Simulation summary

crystal; space group; system; observed; functional; result
AuMo2GeC; P3m1; -; -; GGA-PBE; formation enthalpy 0.02 eV atom⁻¹
HgF2; P-421m; -; HgF2 (Fm-3m): formation enthalpy -418 kJ/mol, or -1.44 eV/atom (298 K); r²SCAN+D4; formation enthalpy -1.62 eV atom⁻¹
LiBO2; Pna2_1; -; LiBO2 (phase not stated): density 2.18 g/cm³ (298 K, monoclinic); GGA-PBEsol; ρ_calc 2.87 g/cm³
Li5B2; R-3m; -; -; r²SCAN+rVV10; "ρ_calc 0.87 g/cm³; crystal binding energy relative to isolated atoms 3.05 eV atom⁻¹; DOS at E_F 0.30 per eV per atom"
IrNaH3; Pm-3m; -; -; GGA-PBEsol; "lowest principal resistivity ρ_min at 300 K (phonon scattering only) 1.34 μΩ-cm; ρ_max/ρ_min over crystal directions 1.00; resistivity due to phonon scattering at 77 K, calculated with Ziman's formula 0.10 μΩ-cm; temperature coefficient of resistivity (TCR) due to electron-phonon scattering at 300 K 0.67 % per K; Drude transport lifetime τ_tr at T = 300 K 80.5 fs; plasma frequency (PBEsol) 6.74 eV"
NaTl2Bi; Fm-3m; wavelength: 300, thickness: 10; -; GGA-PBEsol; "lowest principal plasma energy 2.10 eV; plasma frequency anisotropy ω_p,mid/ω_p,max along the principal axes 1; optical reflectance for 300 nm light 76 %; plasmonic quality factor −ε_1/ε_2 at 300 nm 1.97; CIELAB L* 85; a* -2"
ScTi2N3; P-3m1; -; -; r2SCAN meta-GGA; "ρ_calc 5.05 g/cm³; E_compound − E_competing phases -3 meV per atom; crystal binding energy relative to isolated atoms 6.65 eV atom⁻¹; DOS at E_F 0.32 per eV per atom"
HgCsS; I4/mmm; -; -; r2SCAN meta-GGA; mean atomic volume 47.6 Å^3/atom